Calculated properties

Calculations on a (131)-oriented Ti₂ZnGa₃ surface (space group Cmmm) (terminated by Ti₂ZnGa₃ over Ti₂ZnGa₃) with DFT (r2SCAN) yield a WF of 4.41 eV. With DFT (r2SCAN), we obtain for a (112̄0)-oriented Chevrel phase InMo₆S₈ surface (terminated by S over S) a WF of 5.32 eV. Calculations on a (118)-oriented BaPd₂SbP surface (space group I4/mmm) (terminated by Ba over Pd) with DFT (r2SCAN) yield a WF of 3.55 eV. With DFT (r2SCAN), we obtain for the (001) surface of Ag₆SiO₄(SO₄) (space group I4₁/amd) (terminated by 4 O over Ag) a WF of 7.13 eV. With DFT (r2SCAN), we obtain for the (010) surface of Zr4AlC2 (space group Cmcm) (ending in 2 Zr over Zr) a WF of 3.46 eV. Calculations on a (001)-oriented Ir₄Si₅ surface (space group P2₁/m) (terminated by half a plane of Si over Si and 2 Ir) with DFT (r2SCAN) yield a WF of 4.82 eV. Calculations on a (010)-oriented Eu₃Pd₄As₄ surface (space group Pmmm) (terminated by EuPd₃As₂ over Eu₂PdAs₂) with DFT (r2SCAN) yield a WF of 3.99 eV. With DFT (r2SCAN), we obtain for a (110)-oriented La₂YB₁₀O₁₉ surface (space group C2) (terminated by O over BO) a WF of 2.56 eV. With DFT (r2SCAN), we obtain for a (110)-oriented PdAuZn₂ surface (space group P4/mmm) (terminated by PdAuZn₂ over PdAuZn₂) a WF of 4.82 eV. Calculations on a (010)-oriented Sr₄Pd₅P₅ surface (space group Cmcm) (terminated by Pd over P) with DFT (r2SCAN) yield a WF of 3.44 eV. Calculations on a (101̄1)-oriented LaPt₂Zn₃ surface (space group P6/mmm) (terminated by half a plane of Zn over Pt) with DFT (r2SCAN) yield a WF of 4.06 eV. Calculations on a (110)-oriented V₄Co₅Sb₅ surface (space group I4̄) (terminated by Co over VSb) with DFT (r2SCAN) yield a WF of 4.26 eV. With DFT (r2SCAN), we obtain for a (001)-oriented ZrGa surface (space group I4₁/amd) (terminated by Zr over Ga) a WF of 3.15 eV. Calculations on the (001) surface of Eu2Rh5B4 (space group Fmmm) (ending in half a plane of Rh over Eu) with DFT (r2SCAN) yield a WF of 3.25 eV. With DFT (r2SCAN), we obtain for a (0001)-oriented Ta₁₀Ga₆C surface (space group P3̄1m) (terminated by half a plane of Ta over Ta₃Ga₃) a WF of 3.79 eV. With DFT (r2SCAN), we obtain for the (110) surface of Sc4TiN4 (space group I4/m) (ending in ScN over N) a WF of 2.35 eV. Calculations on a (101)-oriented ordered Zr₀.₅Ti₁.₅Cu surface (space group P4mm) (terminated by 2 Ti over ZrTi) with DFT (r2SCAN) yield a WF of 3.67 eV. Calculations on the (10-11) surface of D024 ZrPt3 (space group P63/mmc) (ending in half a plane of Pt over ZrPt) with DFT (r2SCAN) yield a WF of 4.72 eV. With r2SCAN+rVV10, we obtain for a (011̄2)-oriented ordered HgSe₀.₈S₀.₂ surface (space group R3m) (terminated by Se over Hg, Se, Hg and S) a WF of 5.72 eV. Calculations on a (001)-oriented RhRuS₄ surface (space group P2₁/c) (terminated by 2 S over RhRu) with DFT (r2SCAN) yield a WF of 4.66 eV. With DFT (r2SCAN), we obtain for a (100)-oriented Nb₄CuSi surface (space group P4/mcc) (terminated by Nb over Nb and Si) a WF of 3.82 eV. Calculations on the (101) surface of Pt5ZnP (space group P4/mmm) (ending in Pt over Pt and Pt) with DFT (r2SCAN) yield a WF of 4.97 eV. With DFT (r2SCAN), we obtain for a (111)-oriented Ca₂Pd₂Ge surface (space group Fdd2) (terminated by CaPd over Ca) a WF of 2.96 eV. Calculations on a (201̄)-oriented Y₂Ru₂Si₂C surface (space group C2/m) (terminated by YSi over Ru) with DFT (r2SCAN) yield a WF of 3.14 eV.